Computed values

| Crystal | System | Method | Remark | Result |
|---|---|---|---|---|
| α-cristobalite SiO2(101) with 4.9 single silanols per nm² | reaction O-H* + SiH3(NSi2H6) → O-SiH3* + disilazane (first ligand exchange), 1.63 nm² cell | r²SCAN+rVV10 | - | d(H–N) at the TS (bond formed) 1.09 angstrom; d(Si–O) at the TS (bond formed) 2.40 angstrom; R(O-H) in the transition-state geometry, bond broken 1.56 angstrom; R(Si-N) in the transition-state geometry, bond broken 1.85 angstrom; lower bound on the imaginary frequency of the transition state 175 cm-1 |
| bare TiN(100) slab | reaction Hf(NEtMe)4 → C12H31HfN4* + H* (by C-H scission, with the H going to the surface's N; Hf(NEtMe)4 = tetrakis(ethylmethylamido)hafnium), surface cell area 1.16 nm² | r²SCAN+rVV10 | crowded by its periodic images | dTS(H–N) of the bond formed in the reaction 1.17 angstrom; C–H separation at the saddle point for the bond that breaks 1.46 angstrom; lower bound on the imaginary frequency of the transition state 637 cm-1 |
| AlN(0001), with NH2 on three in four of the top Al atoms and NH3 on the rest, carrying the product of N-H* + Mo(NtBu)2(NMe2)2 → N-Mo(NtBu)2(NMe2)* + HNMe2 | reaction Mo(NtBu)2(NMe2)* + H2 → MoH(NtBu)2* + HNMe2, surface cell area 1.00 nm² | r²SCAN+rVV10 | the polar slab has an unscreened field; the precursor's own reaction is doubtful; the reference surface relaxed to a lower form | dTS(H–N) of the bond formed in the reaction 1.37 angstrom; dTS(Mo–H) of the bond formed in the reaction 1.97 angstrom; transition-state distance of the cleaved H-H bond 0.97 angstrom; Mo–N separation at the saddle point for the bond that breaks 2.23 angstrom; lower bound on the imaginary frequency of the transition state 1114 cm-1; zero-point energy difference between the transition state and the separated reactants 0.11 eV |
| amorphous Al2O3 surface with an OH density of 7.2 nm⁻² | reaction O-H* + SiMe2(NMe2)2 → O-SiMe2(NMe2)* + HNMe2 (SiMe2(NMe2)2 = bis(dimethylamino)dimethylsilane), surface cell area 1.11 nm² | r²SCAN+rVV10 | one patch of a glass that a learned potential made; the slab has a lower form | dTS(H–N) of the bond formed in the reaction 1.19 angstrom; dTS(Si–O) of the bond formed in the reaction 2.71 angstrom; O–H separation at the saddle point for the bond that breaks 1.28 angstrom; Si–N separation at the saddle point for the bond that breaks 1.84 angstrom; lower bound on the imaginary frequency of the transition state 202 cm-1; zero-point energy difference between the transition state and the separated reactants 0.06 eV |
| Si(100)-(2×1), with one OH and one H on each dimer, and every OH on the same side of the row | reaction Si-H* + SiMe3(NMe2) → Si-SiMe3* + HNMe2 (SiMe3(NMe2) = (dimethylamino)trimethylsilane), 1.18 nm² cell | r²SCAN+rVV10 | - | dTS(H–N) of the bond formed in the reaction 1.02 angstrom; Si-Si separation at the saddle point (bond formed in the reaction) 2.57 angstrom; Si–H separation at the saddle point for the bond that breaks 2.69 angstrom; lower bound on the imaginary frequency of the transition state 54 cm-1 |
| β-Si3N4(0001) with 6.0 NH2 and 6.0 NH per nm² | reaction N-SiH2(NEt2)* + H → N-SiH2* + HNEt2 (ligand's removal by a hydrogen atom; following N-H* + SiH2(NEt2)2 → N-SiH2(NEt2)* + HNEt2; the grafted Si is bonded to one NH of the surface), 1.50 nm² cell | r²SCAN+rVV10 | the saddle covers only part of the step | d(H–N) at the TS (bond formed) 1.29 angstrom; R(Si-N) in the transition-state geometry, bond broken 1.81 angstrom; lower bound on the imaginary frequency of the transition state 1219 cm-1 |
| hydroxylated monoclinic ZrO2(-111), with 4.5 bridging OH per nm² | reaction C6H6N* + H* → aniline at a full inhibitor layer of aniline (bound by aniline + OH* → C6H6N* + H2O; 2.3 per nm²), 1.33 nm² cell | r²SCAN+rVV10 | - | dTS(H–N) of the bond formed in the reaction 1.38 angstrom; O–H separation at the saddle point for the bond that breaks 1.18 angstrom; N–Zr separation at the saddle point for the bond that breaks 2.35 angstrom; lower bound on the imaginary frequency of the transition state 870 cm-1; zero-point energy change from the reactant state to the transition state -0.11 eV |
| a-Si2N2O (NH2: 1.7 nm⁻², OH: 3.4 nm⁻², NH: 3.4 nm⁻²) | reaction PH2(tBu) → C4H10P* + H* (by P-H scission, with the H going to the surface's N or O, opening one of the surface's Si-N bonds; PH2(tBu) = (tert-butyl)phosphine), surface cell area 1.18 nm² | r²SCAN+rVV10 | one patch of a glass that a learned potential made; the slab has a lower form | dTS(H–N) of the bond formed in the reaction 1.66 angstrom; dTS(P–Si) of the bond formed in the reaction 2.29 angstrom; P–H separation at the saddle point for the bond that breaks 1.47 angstrom; N–Si separation at the saddle point for the bond that breaks 2.97 angstrom; lower bound on the imaginary frequency of the transition state 718 cm-1; zero-point energy difference between the transition state and the separated reactants -0.01 eV |
| wurtzite-structure (B4) CoO(0001) with 5.7 bridging OH per nm², standing in for the native oxide of cobalt | reaction C6H6N* + H* → aniline at a full inhibitor layer of aniline (bound by aniline + OH* → C6H6N* + H2O; 3.6 per nm²), surface cell area 1.40 nm² | r²SCAN+rVV10 | - | dTS(H–N) of the bond formed in the reaction 1.34 angstrom; O–H separation at the saddle point for the bond that breaks 1.21 angstrom; N–Co separation at the saddle point for the bond that breaks 2.08 angstrom; lower bound on the imaginary frequency of the transition state 1108 cm-1; zero-point energy change from the reactant state to the transition state -0.09 eV |
| amorphous HfO2 surface with an OH density of 6.7 nm⁻² | reaction C6H6N* + H* → aniline at a full inhibitor layer of aniline (bound by aniline + OH* → C6H6N* + H2O; 4.2 per nm²), surface cell area 1.19 nm² | r²SCAN+rVV10 | an unconfirmed saddle; one patch of a glass that a learned potential made | dTS(H–N) of the bond formed in the reaction 1.56 angstrom; O–H separation at the saddle point for the bond that breaks 1.06 angstrom; N–Hf separation at the saddle point for the bond that breaks 2.28 angstrom; lower bound on the imaginary frequency of the transition state 82 cm-1 |
| amorphous InGaZnO4 surface with an OH density of 6.9 nm⁻² | reaction O-H* + SiH3(NiPr2) → O-SiH3* + HNiPr2 (first ligand exchange), 1.16 nm² supercell | r²SCAN+rVV10 | one patch of a glass that a learned potential made | d(H–N) at the TS (bond formed) 1.06 angstrom; d(Si–O) at the TS (bond formed) 2.74 angstrom; R(O-H) in the transition-state geometry, bond broken 1.67 angstrom; R(Si-N) in the transition-state geometry, bond broken 1.84 angstrom; lower bound on the imaginary frequency of the transition state 72 cm-1 |